r2SCAN predicts that an In atom (neighbours O at 2.09, 2.10, 2.10, 2.12 and 2.15 Å; nearest metal Zn at 3.19 Å; 2.67 Å from the defect) at interstitial H (charge +1; as a hydroxyl; nearest metals Ga at 2.5 Å, In at 2.7 Å, In at 2.7 Å, In at 2.8 Å and Zn at 3.1 Å) in amorphous InGaZnO4 with a low mass density of 5.53 g cm⁻³ (remark: such values missed their lab check, which had only other elements; a learned potential made the glass) has a ¹¹⁵In quadrupolar coupling constant C_Q of 275 MHz and an EFG asymmetry parameter η of 0.21.